Computed values

DFT-HSE06 predicts that a (010) slab of Ga2AlAsSe3 [Cm] (film 5.8 angstroms in thickness) (remark: doubtful: the cell's symmetry or starting geometry may have kept it from a lower structure) has an ionization potential of 5.55 eV.
DFT-PBEsol gives a substitutional tin impurity at the indium site in InGa2AlAs4 [P-42m] (substituted fraction x = 1/4) a substitution energy of 0.98 eV.
PBEsol+DMFT gives Ti5CuSb2 [C2/c] a largest lasting moment of a d shell in the paramagnet of 0.299 μB and a largest instantaneous moment of a d shell of 1.704 μB.
r²SCAN+SOC predicts that Zr4NiSn [P4/mcc] has a density of states within about 0.4 eV of the Fermi level of 1.103 states/eV per atom.